DFT results

Within HSE, a Sr substitutional on In in bixbyite indium oxide (S6-symmetric In site, charge -1) is found to have a Sr self-force constant along the softest principal axis of 5.9 eV/Å², an intermediate principal value of the onsite force-constant tensor Φ_ii of the strontium atom of 14.1 eV/Å² and an on-site force constant of Sr along the stiffest direction of 14.1 eV/Å².
The band of the antisymmetric Si-O stretch of O bonded to two Si (mixed with the bend of OH bonded to Si; one mode per cell) at the reacting site before the step O-H* + O-SiMe2(NMe2)* → (O)2SiMe2* + HNMe2 (earlier: SiMe2(NMe2)2 binds at O-H and loses NMe2 as HNMe2) on amorphous SiO₂ with 4.1 OH/nm² (1.5 nm² cell) was studied in GGA-PBEsol (remark: not checked against measurements; one small patch, and a learned potential made the glass), where its infrared band strength per cell for out-of-plane polarisation equals 210 km/mol.
a stack of MoS2, WS2 and WS2 (bottom to top) in AbA CaC AbA stacking (sites lettered from the bottom, anions in capitals, strained to a common lattice) was studied in optB86b-vdW (remark: not checked against measurements), where its lattice const. equals 3.166 Å, its per-interface interlayer cohesive energy equals 25.02 meV/Å², its electrostatic potential of the top vacuum region relative to the bottom one equals 36.8 mV and its 2D polarization P_z (+z upward, normal to the layers) equals 0.326 pC/m.
Within harmonic transition-state theory on optB88-vdW//rev-vdW-DF2, the reaction CoH(tmeda)Cl* → Co(tmeda)Cl* + H* on Al/Co-terminated CoAl(110) (tmeda: tetramethylethylenediamine) (remark: the same calculation in rev-vdW-DF2 missed its lab check on barriers) is found to have a log10 k_b (s⁻¹ per site, unit coverages) at 300 °C of 10.6.
The reaction [C5H4N]* + HfCp(NMe2)3 → NMe2* + [C5H4N]Hf(C5H5)(NMe2)2* (HfCp(NMe2)3 = (cyclopentadienyl)tris(dimethylamido)hafnium) at a full inhibitor layer of pyridine (bound by pyridine → C5H4N* + ½ H2; 4.7 per nm²) on clean Cu(111) surface (1.48 nm² cell, gas at 10 Pa) was studied in transition-state theory on rev-vdW-DF2//r²SCAN+rVV10 (remark: not checked against measurements; from a constrained structure, not a true saddle; the final products' energy is unknown; with estimated vibrations), where its log10 of the net turnover frequency in s⁻¹ at 150 °C, neglecting competing reactions equals -63.4, its log10 of the net turnover frequency in s⁻¹ at 250 °C, neglecting competing reactions equals -51.8 and its log10 of the net turnover frequency in s⁻¹ at 350 °C, neglecting competing reactions equals -43.9.
diffusion of the Sc self-interstitial along the Σ11 (113)[1-10] symmetric tilt grain boundary in L12 Al3Sc was studied in r²SCAN (remark: not checked against measurements; the defect's lowest form includes an antisite, and might come apart), where its segregation energy relative to the same defect in bulk Al₃Sc (negative = favourable) equals -2.10 eV.
Within r²SCAN, the Frank partial bounding an intrinsic stacking fault in ZnTe (zinc telluride) (F4̄3m, #216) (Burgers vector 1/3⟨111⟩, line along ⟨110⟩, fault plane (111), lowest core structure found, dipole array with cores 20 Å apart) (remark: not checked against measurements) is found to have a prelogarithmic factor Kb²/4π of 0.228 eV/Å and a mean dislocation formation volume per unit length for the Te and Zn cores of 4.1 Å³/Å.
Within r²SCAN+rVV10, the reaction SiMe(NMe2)3 → SiMe(NMe2)2* + NMe2* (SiMe(NMe2)3 = tris(dimethylamino)(methyl)silane) on amorphous HfO₂ with 6.7 OH/nm² (1.19 nm² cell) (remark: one patch of a glass that a learned potential made) is found to have a Bader partial charge on the reacting Hf atom in the transition-state structure of 2.69 e, a Bader partial charge on the reacting O atom in the transition-state structure of -1.49 e, a Bader partial charge on the reacting Si atom in the transition-state structure of 3.11 e and a Bader partial charge on the reacting N atom in the transition-state structure of -1.25 e.
C2H4 adsorbed on bare C54-TiSi2(001) (coverage 0.64 per nm², intact) was studied in rev-vdW-DF2 (remark: not checked against measurements; the thin slab distorts; the surface is metastable, as it has a lower form), where its adsorption energy, defined as E(adsorbate/surface) − E(surface) − E(free adsorbate) equals -1.48 eV.
Within r²SCAN, a Ga atom (bonded to 4 O; 3.35 Å from the defect) at an O vacancy holding one H (charge +1; as H on metal; the missing O was bonded to 2 Ga and 1 Zn; nearest metals Ga at 1.9 Å, Zn at 1.9 Å, Ga at 2.4 Å, Ga at 2.4 Å and Ga at 3.4 Å) in amorphous In-Ga-Zn oxide (In:Ga:Zn = 2:1:1) (remark: not checked against measurements; a learned potential made the glass; without the cell's charged background, about 0.2 eV higher per unit of positive charge; with the core hole its sign may differ) is found to have a Ga 1s binding energy shift in the initial-state approximation, relative to the Ga mean in the pristine film of -0.04 eV and an initial-state chemical shift of the Ga 1s XPS binding energy from the same atom's defect-free value of 0.10 eV.
A pair made of a Si substitutional on Ga and a H interstitial defect in GaAs (gallium arsenide) (charge 0, C3v symmetry, atom: the defect's Si, with 1 H and 4 As as neighbours) was studied in r²SCAN, where its highest single-atom vibrational wavenumber with all other atoms frozen equals 371 cm-1, its single-atom vibrational frequency along the axis of intermediate stiffness with all other atoms frozen equals 371 cm-1 and its Einstein-oscillator wavenumber ν̃_E for one atom vibrating along its axis of smallest force constant in an otherwise rigid lattice equals 370 cm-1.
Within RPBE//rev-vdW-DF2, the reaction cyclo[CH2CH2CHCHCH2CHCHCH]* → cyclo[CH2CHCHCHCH2CHCHCH]* + H* on Si-terminated PtSi(011) (axes b < a < c) (remark: not checked against measurements; the surface itself rearranges) is found to have a reaction energy for separately adsorbed reactants and products of -0.41 eV.
Within DD-RSH-CAM, Nb on In's site in zinc-blende InP (F-43m) is found to have a PL band width W(300 K) for electron capture by the +1 state of 0.22 eV.
An In atom (with a share of the trapped electrons; neighbours O at 2.14, 2.14, 2.31 and 2.58 Å; H at 2.31 Å; nearest metal Zn at 2.60 Å; 2.27 Å from the defect) at an O vacancy holding one H (charge -1; as H on metal; the missing O was bonded to 1 In and 2 Ga; nearest metals Ga at 1.6 Å, In at 2.3 Å, Ga at 2.6 Å, Zn at 3.5 Å and Ga at 3.5 Å) in a-InGaZnO₄ at a low density of 5.53 g/cm³ was studied in HSE06 on r²SCAN geometries (remark: such values missed their lab check, which had only other elements; a learned potential made the glass; metals trap two of the electrons, and in HSE06 such forms are almost never as stable as charge +1; includes a lasting rearrangement of the glass), where its nuclear quadrupole interaction constant C_Q(¹¹⁵In) equals -399 MHz and its asymmetry parameter η of the electric field gradient tensor equals 0.82.
Within r²SCAN+rVV10, B-doped wurtzite GaN with B on 16.7% of cation sites (stress-free, one quasi-random Ga40B8N48 cell) (remark: not checked against measurements) is found to have a piezoelectrically stiffened longitudinal sound velocity along the c axis of 8.15 km/s.
the second intermediate in the aqueous cleavage of the Ge-O bond of GeCl3-OGeH3 (a cluster model of GeO2) by HF (3 further explicit waters, etchant at 1 mol/L, associative path; at this point: adduct) was studied in B3LYP-D4/C-PCM, where its r(Ge–O_leaving) equals 1.967 Å, its new Ge–F bond length equals 1.830 Å and its angle of the new bond relative to the bond to the leaving group equals 84 °.